[DFT (PBE)] tetragonal ZrGa₃ intermetallic [#139]: density of states within about 0.2 eV of the Fermi level = 0.289 states/eV per atom, mean Fermi velocity = 7.204 10⁵ m/s
[DFT-LDA] monoclinic RbYAl₈ intermetallic [#12], +1% biaxial strain in the (010) plane (remark: doubtful): density of states within about 0.2 eV of the Fermi level = 0.284 states/eV per atom
[DFT (r2SCAN)] cubic lanthanum hexaboride [#221], on the lattice of YB6: density of states within about 0.2 eV of the Fermi level = 0.115 states/eV per atom, shear modulus (Hill average) = 153.3 GPa, Young's modulus (Hill average) = 370.9 GPa, elastic constant C11 = 556.1 GPa, elastic constant C12 = 40.92 GPa, elastic constant C44 = 106.9 GPa [experimental value: unstrained LaB6 (Pm-3m): C11 = 453 GPa; unstrained LaB6 (Pm-3m): Young's modulus = 400 GPa, C12 = 18 GPa (single crystal, 200 K, ultrasonic), C44 = 90.1 GPa (single crystal, 300 K, sound velocity)]
[RPBE] tetragonal TiMoN (titanium molybdenum nitride) [#119], +2% uniaxial strain along [001]: density of states within about 0.2 eV of the Fermi level = 0.611 states/eV per atom
[MS2] trigonal Ga₃AsSb₂ [#156] (remark: doubtful): density of states within about 0.2 eV of the Fermi level = 0.020 states/eV per atom
[WC] hexagonal Ag₄Bi₃Sb (silver bismuth antimonide) [#187]: density of states within about 0.2 eV of the Fermi level = 0.442 states/eV per atom
[DFT (PBEsol)] NbSTe [P-6m2]: density of states within about 0.2 eV of the Fermi level = 1.135 states/eV per atom
[DFT (r2SCAN)] orthorhombic ZrTiGe₂ (zirconium titanium germanide) [#31]: density of states within about 0.2 eV of the Fermi level = 0.268 states/eV per atom
[rev-vdW-DF2] trigonal WTaSe₃Te [#156], -1.2% biaxial strain in the (0001) plane: density of states within about 0.2 eV of the Fermi level = 0.480 states/eV per atom, energy relative to the unstrained cell = 4.244 meV/atom, mean in-plane stress, positive in tension = -2.416 GPa
[vdW-DF-cx] tetragonal AlCu intermetallic [#123]: density of states within about 0.2 eV of the Fermi level = 0.320 states/eV per atom, mean Fermi velocity = 9.433 10⁵ m/s
[DFT (PBEsol)] cubic perovskite YRh₃B, +1.5% biaxial strain in the (110) plane: density of states within about 0.2 eV of the Fermi level = 0.697 states/eV per atom, energy relative to the unstrained cell = 6.662 meV/atom, mean in-plane stress, positive in tension = 4.932 GPa
[PW91] NiAs-type MoN [P63/mmc]: density of states within about 0.2 eV of the Fermi level = 0.477 states/eV per atom, mean Fermi velocity = 6.825 10⁵ m/s
[DFT (PBEsol)] tetragonal Ti₂AuCu intermetallic [#99]: density of states within about 0.2 eV of the Fermi level = 0.554 states/eV per atom, mean Fermi velocity = 3.904 10⁵ m/s
[revTPSS] orthorhombic Co₄HfZrSi₄ (cobalt hafnium zirconium silicide) [#65], +1.8% shear strain between [010] and [100]: density of states within about 0.2 eV of the Fermi level = 0.469 states/eV per atom
[DFT-LDA] cubic Hf₃ScN₄ (hafnium scandium nitride) [#221], on the lattice of Hf3TiN4: density of states within about 0.2 eV of the Fermi level = 0.247 states/eV per atom
[DFT (PBE)] cubic Cu₃HgC (copper mercury carbide) [#221], -2.4% biaxial strain in the (001) plane: density of states within about 0.2 eV of the Fermi level = 0.299 states/eV per atom, energy relative to the unstrained cell = 11.93 meV/atom, mean in-plane stress, positive in tension = -6.620 GPa